When SbFeO2F2 in C2/c, No. 15 (at 4 GPa) is calculated with r2SCAN, the longest distance from Sb to its first shell of neighbours is 2.168 Å and the change in volume is -5.240 %.
When Ni8As6BiSb in Fmm2, No. 42 (-3% uniaxial deformation along [001]) is calculated with PBE, the longest distance from Sb to its first shell of neighbours is 2.544 Å and the mean transverse strain is 1.134 %.
We ran LDA on ordered Sb2S1.5Te1.5 in Immm, No. 71 (at 4 GPa) and found that its longest distance from Sb to its first shell of neighbours is 3.138 Å and its change in volume is -6.231 %.
We ran PBE on In3Ga3As5Sb in Cm, No. 8 (+2.25% uniaxial deformation along [010]) and found that its longest distance from Sb to its first shell of neighbours is 2.813 Å and its mean transverse strain is -0.563 %.
When Ga6AlSb7 in Imm2 (+0.5% biaxial strain in the (001) plane) is calculated with r2SCAN, the longest distance from Sb to its first shell of neighbours is 2.680 Å and the strain normal to the (001) plane is -0.439 %.
When InAl2Sb3 in P1, No. 1 (+3% uniaxial deformation along [001]) is calculated with r2SCAN, the longest distance from Sb to its first shell of neighbours is 2.851 Å and the mean transverse strain is -0.740 %.
We ran PBE on Ba2Mn2Sb3Bi in Immm (+1.5% biaxial strain in the (001) plane) and found that its longest distance from Sb to its first shell of neighbours is 3.247 Å and its strain normal to the (001) plane is -1.360 %.
When orthorhombic zinc monoantimonide in Pbca, No. 61 (at 6 GPa) is calculated with PBEsol, the longest distance from Sb to its first shell of neighbours is 2.790 Å and the change in volume is -8.353 %.
When InGa3N3Sb in Pmm2, No. 25 (+0.8% uniaxial deformation along [100]) is calculated with PBE, the longest distance from Sb to its first shell of neighbours is 3.289 Å and the mean transverse strain is -0.315 %.
We ran PBE+D3(BJ) on diantimony triselenide in Pnma, No. 62 (+0.75% uniaxial deformation along [010]) and found that its longest distance from Sb to its first shell of neighbours is 3.112 Å and its mean transverse strain is -0.249 %.
We ran PBEsol on Ag5In3Sb4 in Pmm2, No. 25 and found that its longest distance from Sb to its first shell of neighbours is 3.240 Å.
When Al2B2N3Sb in Amm2 (at 4 GPa) is calculated with PBE, the longest distance from Sb to its first shell of neighbours is 2.908 Å and the change in volume is -5.072 %.
We ran r2SCAN on In4N2PSb in Cm, No. 8 (-1% isotropic strain within the (001) plane) and found that its longest distance from Sb to its first shell of neighbours is 2.805 Å and its strain normal to the (001) plane is 1.112 %.
We ran PBE+D3(BJ) on BiSbNb2Cl16 in C2, No. 5 (+1% uniaxial deformation along [010]) and found that its longest distance from Sb to its first shell of neighbours is 2.378 Å and its mean transverse strain is -0.356 %.
We ran PBE on InGaPSb in Pmm2 (-0.8% biaxial strain in the (001) plane) and found that its longest distance from Sb to its first shell of neighbours is 2.797 Å and its strain normal to the (001) plane is 0.733 %.
When TaSbO5 in Cmcm, No. 63 (at 4.5 GPa) is calculated with PBE, the longest distance from Sb to its first shell of neighbours is 1.923 Å and the change in volume is -6.288 %.
When ordered Ga0.75Al0.25Sb in Pmm2, No. 25 (+1.5% uniaxial deformation along [010]) is calculated with PBEsol, the longest distance from Sb to its first shell of neighbours is 2.681 Å and the mean transverse strain is -0.369 %.
When In3PSb2 in Imm2 (+0.75% uniaxial strain along [100]) is calculated with PBEsol, the longest distance from Sb to its first shell of neighbours is 2.825 Å and the mean transverse strain is -0.211 %.
We ran PBE on TlIn3SbBi3 in Amm2, No. 38 (-1.5% isotropic strain within the (001) plane) and found that its longest distance from Sb to its first shell of neighbours is 3.999 Å and its strain normal to the (001) plane is 2.054 %.
We ran PBEsol on InGa2Al2Sb5 in Imm2 and found that its longest distance from Sb to its first shell of neighbours is 2.790 Å.
We ran PBE+D3(BJ) on SbAsP2 in P1, No. 1 and found that its longest distance from Sb to its first shell of neighbours is 2.603 Å.
We ran PBEsol on InGaAl2Sb4 in Pmm2 (at 1 GPa) and found that its longest distance from Sb to its first shell of neighbours is 2.792 Å and its change in volume is -1.875 %.
When Sn5SbAs6 in Cm, No. 8 (-1% isotropic strain within the (100) plane) is calculated with PBE, the longest distance from Sb to its first shell of neighbours is 2.805 Å and the strain normal to the (100) plane is 0.961 %.
We ran PBE on ordered GaAs0.2Sb0.8 in Imm2, No. 44 (-1.5% uniaxial deformation along [100]) and found that its longest distance from Sb to its first shell of neighbours is 2.693 Å and its mean transverse strain is 0.338 %.